[ωB97M-V/SMD//B3LYP-D4] the second intermediate in the aqueous cleavage of the Si-O bond of Si(OSiH3)2(OH)-OH (a cluster model of SiO2) by HF, 3 further explicit waters, etchant at 1 mol/L, associative path; at this point: adduct: WBI of the Si–O bond to the leaving group = 0.69, IAO atomic charge on the departing O atom = -0.88 e
[PBEsol on HSE06 geometries] SiO2 film on a relaxed Si0.75Ge0.25(001) substrate, Ge dangling bond (backed by two Si and one Ge) (charge +1; 1.8 Å into the Si0.75Ge0.25 from the interface; nearest its centre are Ge at 0.0 Å, Si at 2.3 Å and Ge at 2.4 Å) in a stack (remark: atoms' shifts narrowly missed their lab check; one small model of the interface; the alloy is an ordered stand-in): initial-state Si 2p binding energy shift due to the defect, for a single atom 3.2 Å from the defect centre = 0.57 eV, initial-state O 1s binding energy shift due to the defect, for a single atom 3.2 Å from the defect centre = 0.39 eV, initial-state Si 2p binding energy shift due to the defect, for a single atom 3.6 Å from the defect centre = 0.36 eV, initial-state O 1s binding energy shift due to the defect, for a single atom 3.7 Å from the defect centre = 0.24 eV, initial-state Si 2p binding energy shift due to the defect, for a single atom 3.7 Å from the defect centre = 0.32 eV, initial-state Ge 2p binding energy shift due to the defect, for a single atom 3.8 Å from the defect centre = 0.35 eV
[LAK with a full core hole on r²SCAN geometries] a-InZnO (In:Zn = 2:1), O atom (neighbours Zn at 1.92 Å (which has 4 O), Zn at 1.93 Å (4 O), Zn at 1.95 Å (4 O), Zn at 1.99 Å (4 O)), no defects, quench #3, broadening = 1 eV, energy calibrated to expt. ZnO peak (remark: such values missed their lab check; a learned potential made the glass): onset energy of the oxygen K-edge NEXAFS spectrum at the 0.25 Mb level = 532.61 eV, center of mass of the O K-edge XAS spectrum between 528 and 548 eV = 538.59 eV, position of the only O K-edge absorption peak = 535.5 eV
[DFT (PBEsol)] low-cristobalite SiO2(101) (single-silanol coverage: 4.9 nm⁻²), band of the antisymmetric N-C stretch of CH3 bonded to N (mixed with the rock of CH3 bonded to N; 3 modes per cell) at the reacting site after the step O-H* + Mo(NMe2)4 → O-Mo(NMe2)3* + HNMe2, simulation cell of 1.6 nm² (remark: not checked against measurements; the product may have lower forms): infrared intensity per cell for polarization perpendicular to the surface = 65 km/mol
[DFT (r2SCAN)] fcc Au symmetric tilt Σ5 (210)/[001] GB with H solute, area per solute atom of 0.76 nm² (remark: not checked against measurements): surface binding energy of the solute relative to an interstitial site in bulk Au, negative for binding, at the most stable site on either fracture surface = -0.94 eV
[r²SCAN+rVV10] non-crystalline GeO2, one triplet O2 molecule, at one cell's bottleneck, in a ring of 7 Ge and 7 O atoms, centred 2.33 Å from the nearest atom of the undisturbed glass, closest contact O to O 2.65 Å, at the transition state (remark: a learned potential made the glass; the search can miss sites where the gas takes an electron or reacts): net AIM charge on the molecule = -0.03 e, integrated spin density on the molecule divided by the free-molecule value = 0.99, length of the intramolecular bond (r_intra) = 1.225 Å, largest shift in position of a host atom = 0.46 Å, energy cost of deforming the glass = 0.19 eV
[transition-state theory on RPBE with r²SCAN+rVV10's prefactor] lone Mg adatom at a square-microfaceted A step on Os(0001) (remark: the same calculation in r2SCAN+rVV10 missed its lab check on barriers; only a scale, as the barrier is under 3 kT): hopping rate per path for step descent at 250 °C = 2.8e+11 s⁻¹, hopping rate per path for step descent at 400 °C = 4.6e+11 s⁻¹
[r²SCAN-D4/SMD//B3LYP-D4] aqueous reaction Ti(OSiH3)2(OH)-OSiH3 + HF (Ti–O cleavage, Ti silicate cluster model), 3 additional explicit water molecules, 1 M etchant, pathway in which the metal first binds the incoming group (remark: this method missed its lab check; the change with temperature is unreliable; the metal has fewer neighbors than in many solids, so may react far more easily than its film; the metal may hold too few waters; ωB97M-V's barriers on metals are below measured ones; forms with a further bridge, which can be much lower, were left out): log10 of the per-bond transition state theory rate in s⁻¹ at 80 °C in 1 M etchant = 5.9
[HSE06+D3(BJ)] O_i near the a-SiO2/1L-MoS2 interface, 0.1 Å into the monolayer MoS2 from interface 1, bonded to 1 S at charge 0, bonded to 1 S at charge -2 (remark: one site in one model; one charge is only metastable; a charge may be bound only by the small cell; this method missed its lab check): ε(0/-1) − E_VBM (monolayer MoS2) = 2.21 eV, (0/-1) defect level below EC of 1L MoS2 = -0.09 eV, trap energy ET − EV for the 0/-1 transition, with respect to the a-SiO2 valence band = 4.91 eV, CTL (0/-1) depth below the a-SiO2 CBM = 2.56 eV
[hybrid DFT (HSE06)] alpha-alumina, C_Al–Ge_Al center, ground-state structure at each charge state q (remark: the supercell may bias an open shell's anisotropy; a charge isn't stable at this strain; not checked against measurements): defect level E(+1/0) − Ev, (001) biaxial strain of +2% = 4.408 eV
[harmonic transition-state theory on rev-vdW-DF2] reaction Rh(EtCp)(cod)* → Rh(EtCp)* + cod* on Rh(111) precovered with 1.3 (EtCp) per nm², 1.57 nm² cell, cod: 1,5-cyclooctadiene (remark: this method missed its lab check on clean surfaces' barriers; DFT didn't follow the whole path; may be too fast, as any rise to the separated fragments isn't counted): log10(kf/s⁻¹) at 200 °C = -1.5, log10(kf/s⁻¹) at 300 °C = 1.1, log10(kf/s⁻¹) at 400 °C = 3.0
[r²SCAN-D4/SMD//B3LYP-D4] H3O⁺-assisted hydrolysis of SiF3–OSiH3 (a cluster mimicking SiO2) at the Si–O bond in water, microsolvated by 6 extra waters, 1 mol/L etchant, associative route (remark: this method missed its lab check; no saddle was found, so a constrained structure stands in for it; probably too high, as the hydronium must stay beside the bond): ΔG(isolated reactants → Si–O cleavage TS4) at 25 °C = 36.8 kJ/mol
[rev-vdW-DF2] gaseous Ir(cod)(C5H5), from a hypothetical P21/c polymorph, 4 formula units per primitive cell, isotypic with the Co analogue: lowest normal-mode frequency (harmonic) = 18 cm^-1
[RPBE//r²SCAN+rVV10] α-PdCl2(110), reaction Pd* + 2 Cl* + NMe3(g) → Pd vacancy + PdCl2(NMe3)(g) at a top Pd atom (originally bonded to 4 Cl), 1.55 nm² cell (remark: not checked against measurements): energy change of the overall reaction per etched atom = 1.20 eV
[r²SCAN+rVV10] OH-covered a-InGaZnO4 with 6.9 OH nm⁻², reaction O-SnBr3* + H2O → O-SnBr2(OH)* + HBr (co-reactant's ligand exchange; following O-H* + SnBr4 → O-SnBr3* + HBr; the grafted Sn is bonded to three O of the surface), surface supercell of 1.16 nm² (remark: this method missed its lab check on barriers; a lower path may exist; one patch of a glass that a learned potential made; other bonds change too; the barrier may be largely the molecule's release from another site; the saddle may be that of another motion): barrier height referenced to the adsorbed state = 1.58 eV, ETS relative to separated reactants = 0.42 eV, reverse barrier height with respect to an intermediate = 0.64 eV, max(Ej − Ei) over all states i and later states j of the reaction path, including the desorbed state = 1.97 eV
[RPBE//r²SCAN+rVV10] bare zinc-blende ZnS(110), etch step *Zn + *SH + HCl(g) → *Zn-Cl + H2S(g) (HCl turning SH into H2S; once the site has reacted with 1 HCl), 1.22 nm² cell (remark: not checked against measurements; other bonds change too): reaction energy from the separated reactants to the separated products, at the best site found = -0.13 eV
[r²SCAN on HSE06 geometries] aluminum nitride, Sc_Al–Zr_Al center, charge -1, spin 1, about Cs symmetry, nucleus: Al with 4 N at 1.83 to 1.90 Å, 3.24 Å from the atom with the most spin, mean of 2 alike: Voronoi spin population of the atom = 0.011 electrons
[RPBE at r²SCAN's lattice] monoclinic zirconia in P21/c, C_O–Ca_Zr center, charge -2, at a 3-fold site of O, C1 symmetry, atom: the defect's C, with 1 O and 3 Zr as neighbours: highest single-atom vibrational wavenumber with all other atoms frozen = 718 cm^-1
[DD-RSH-CAM] ordered In0.25Al0.75P in P-43m, Au_In defect, alloy with an ordered atomic arrangement: no-phonon line energy for hole trapping by the defect in charge state -2 = 1.42 eV, Franck-Condon shift dFC for capture of a hole by a center of charge -2 = 0.21 eV, avg. phonon energy (h⁺ capture at q = -2) = 37 meV, lower-bound Huang-Rhys factor for capture of a hole by the defect with charge -2 = 5.7, classical barrier for nonradiative hole capture in charge state -2 = 1.74 eV, emission peak energy for radiative hole capture in charge state -2 = 1.21 eV
[HSE06 on r²SCAN geometries] a-InZnO (In:Zn = 1:3), Zn atom (bonded to 4 O at 2.00 to 2.08 Å), pristine, quenched model 5 (remark: such values missed their lab check; a learned potential made the glass): C_Q (e²qQ/h) of ⁶⁷Zn = 13.3 MHz
[RPBE//r²SCAN+rVV10] otherwise pristine GaAs(001)-(2×4)β2, reaction In(CH3)2* → InCH3* + CH3* (decomposition of an adsorbed fragment; the group's CH3 moves to a surface As atom that is bonded to its site, and its In atom bonds to a surface As atom that is two bonds from its site) at a threefold atom at the trench's edge and the dimer atom that it bears (Ga-CH3 and As-In(CH3)2), surface supercell of 2.55 nm² (remark: r2SCAN+rVV10 missed its lab check on barriers; other bonds change too; the saddle covers only part of the step; the surface rearranged as it relaxed): activation barrier = 1.97 eV
[PW6B95-D3(BJ)//ωB97X-D3(BJ)] gas-phase abstraction Rh(MeCp)(chd) + CH3 → Rh(cyclo[C(CH2)CHCHCHCH])(chd) + CH4, chd: 1,3-cyclohexadiene (remark: the same calculation in ωB97M-V missed its lab check on activation energies): doublet TS enthalpy relative to isolated reactants (T = 298 K) = 30.9 kJ/mol
[optB88-vdW//rev-vdW-DF2] the reaction AlH(CH3)2* → Al(CH3)2* + H* on Al-terminated Al3Ta(110) precovered with 17.9 Ta per nm², 1.4 nm² cell (remark: the same calculation in rev-vdW-DF2 missed its lab check on clean surfaces' barriers): reverse Ea relative to isolated adsorbed products = 0.71 eV, saddle-point energy with respect to the gaseous reactant = -3.25 eV, transition-state energy relative to that on the clean surface, both referenced to the gas phase = -2.05 eV
[B2GP-PLYP-D3(BJ)//ωB97X-D3(BJ)] gas-phase dissociative electron attachment e⁻ + RuH(iPr-amd)(CO)2 → Ru(iPr-amd)(CO)2 + H⁻, iPr-amd: N,N'-diisopropylacetamidinato (remark: not checked against measurements): 0 K thermochemical threshold energy = 2.34 eV
[HSE06 ΔSCF on r²SCAN+rVV10 geometries] β-Si3N4(0001) surface with 6.0 OH and 6.0 NH groups per nm², N atom (in C10H31N5Ta, which has no bond to the surface; bonded to 2 C and Ta; one of 4 alike) of reacted Ta(NMe2)5 (turned into C10H31N5Ta (with H from the slab, with no bond to the surface)), areal coverage of 0.67 per square nanometer (remark: its lab check passed, but had no case like this; the surface is metastable, as it has a lower form; other products may be lower): N 1s binding energy (referenced to the vacuum level of the adsorbate-free surface, calibrated to one measured line) = 404.58 eV, XPS chemical shift of N 1s from the substrate component = 1.68 eV
[rev-vdW-DF2//r²SCAN+rVV10] RuAl(110) slab, initially bare, with I surface coverage of 12.0 atoms per square nanometre, removal of one surface atom as RuI(g), cell area 1.00 nm² (remark: not checked against measurements; a rebuilt layer, which a real surface needn't reach; an upper bound; r2SCAN+rVV10's magnetism here may be an artefact): removal energy at the easiest site found, with any ligands taken from the surface = 5.35 eV
[PBEsol (partly with r²SCAN force constants) + T-matrix and Boltzmann transport] zinc selenide, F_Se defect, defect charge +1, F in a relaxed off-site position, scattering by free carriers excluded, 1e20 defects per cm³ (remark: the same calculation in r2SCAN missed its lab check on dopants that give free carriers; the defect's scattering is probably a little low; rough, as a distortion around the defect is nearly unstable): average phonon-defect scattering rate at 0.5 THz due to force-constant changes only = 0.78 ns⁻¹, average phonon-defect scattering rate at 1 THz due to force-constant changes only = 91 ns⁻¹, average phonon-defect scattering rate at 1.5 THz due to force-constant changes only = 65 ns⁻¹, average phonon-defect scattering rate at 2 THz due to force-constant changes only = 54 ns⁻¹, average phonon-defect scattering rate at 3 THz due to force-constant changes only = 44 ns⁻¹
[HSE06 on r²SCAN geometries] MgZnO2, Pmc2₁ phase, with 3.12% of O replaced by H (1.3 × 10^21 cm^-3), ordered alloy, periodic array of neutral dopants, site beside 2 Mg and 2 Zn, at the undoped r2SCAN lattice, site symmetry m, no spin-orbit coupling (remark: this method missed its lab check; another form is close in energy, and other methods may prefer it): computed carrier-induced bandgap shift at matched electron density (undoped host, uniform neutralising background) = -0.164 eV, optical gap widening in a charged cell of the undoped host with as many extra electrons and a uniform positive background = 0.994 eV, optical mass of the pristine host at the same free-electron density with compensating jellium = 0.473 m0, bare plasma energy of the jellium-doped host at the same electron density = 1.96 eV
[hybrid DFT (HSE06)] monoclinic hafnium oxide, Sc_Hf–Ta_Hf center, charge -1, spin 1/2, about C1 symmetry, nucleus: Sc with 7 O at 2.06 to 2.34 Å, part of the defect, 3.25 Å from the atom with the most spin (remark: transition-metal guests' couplings missed their lab check): scandium-45 isotropic hyperfine constant = 4.95 MHz, axial anisotropic part b of the scandium-45 hyperfine tensor (A∥ = a + 2b) = 0.59 MHz
[PBEsol ΔSCF on r²SCAN+rVV10 geometries] bare Si0.5Ge0.5(100), with buckled dimers (p(2×2)), C atom (bonded to 3 H and Si; one of 3 alike) of intact adsorbed SiMe3(NMe2), coverage 0.82 per nm² (remark: not checked against measurements; one random arrangement of the alloy): ΔBE(C 1s) vs. C bonded to 3 H and 1 Si in Me3SiNMe2(g) = -0.16 eV
[CCSD(T)//ωB97X-D3(BJ)] the gas-phase ion-pair formation e⁻ + GeCl3(NSi2H6) → GeCl3⁻ + NSi2H6⁺ (rearranged) + e⁻ (remark: not checked against measurements): 0 K thermochemical threshold energy = 5.94 eV
[rev-vdW-DF2] Nb substituting for Sn in free-standing monolayer 1T-SnS2 (remark: not checked against measurements): neutral defect formation energy referenced to bcc Nb and α-Sn = -1.17 eV